{"formula": "w-AlN", "case": "Li replacing Al next to Ti replacing Al, charge 0, spin 1/2, about Cs symmetry, nucleus: N with 3 Al at 1.89 Å and 1 Li at 2.34 Å, with the most spin", "xc": "DD-PBE0 on HSE06 geometries", "¹⁴N isotropic hyperfine coupling constant [MHz]": 20.9, "dipolar hyperfine coupling T of ¹⁴N (A∥ = A_iso + 2T) [MHz]": 34.8, "e²Qq/h (¹⁴N) [MHz]": 5.46, "∫(ρ↑ − ρ↓) dV over the atom's Voronoi cell [electrons]": 0.744}
{"formula": "wurtzite GaN", "sg": "P6_3mc", "case": "As replacing N next to F replacing N, charge +1, spin 1/2, about C1 symmetry, nucleus: N with 4 Ga at 1.92 to 1.96 Å, 3.37 Å from the atom with the most spin, mean of 2 alike", "xc": "PBEsol on HSE06 geometries", "remark": "this charge is never the stable one", "¹⁴N isotropic hyperfine coupling constant [MHz]": 17.9, "dipolar hyperfine coupling T of ¹⁴N (A∥ = A_iso + 2T) [MHz]": 2.88, "∫(ρ↑ − ρ↓) dV over the atom's Voronoi cell [electrons]": 0.063}
{"formula": "BN", "sg": "F-43m", "case": "C replacing B next to C replacing N, charge +1, spin 1/2, about Cs symmetry, nucleus: N with 4 B at 1.53 to 1.58 Å, 2.65 Å from the atom with the most spin", "xc": "HSE06", "¹⁴N isotropic hyperfine coupling constant [MHz]": 1.39, "dipolar hyperfine coupling T of ¹⁴N (A∥ = A_iso + 2T) [MHz]": 2.16, "e²Qq/h (¹⁴N) [MHz]": 0.40, "ηQ": 0.50, "∫(ρ↑ − ρ↓) dV over the atom's Voronoi cell [electrons]": 0.031, "integrated s spin density inside the atomic PAW sphere [electrons]": 0.001}